DFT results

Calculations on tricarbonyl(cycloheptatriene)molybdenum adsorbed on a full inhibitor layer of acetic acid (bound by AcOH + NH2* → C2H3O2* + NH3; 4.3 per nm²), less one molecule per cell, on non-crystalline Si3N4 with 4.3 surface NH2 and 4.3 surface NH per square nanometer (1.16 nm² cell) with r²SCAN+rVV10 (remark: one patch of a glass that a learned potential made; the slab has a lower form) yield a shortest distance from the molecule's O to an inhibitor's H of 2.38 Å, a height of the precursor's Mo above the undisturbed layer's top heavy atom of 1.3 Å and a net Bader charge of the adsorbed molecule of -0.01 e. With r²SCAN+rVV10, we obtain for dicarbonyl(cyclopentadienyl)(ethyl)ruthenium adsorbed on a full inhibitor layer of acetic acid (bound by AcOH → C2H3O2* + ½ H2; 7.6 per nm²) on bare Ru(0001) surface (1.57 nm² cell) a shortest distance from the molecule's O to an inhibitor's H of 2.72 Å, a height of the precursor's Ru above the undisturbed layer's top heavy atom of 3.8 Å and a net Bader charge of the adsorbed molecule of 0.00 e.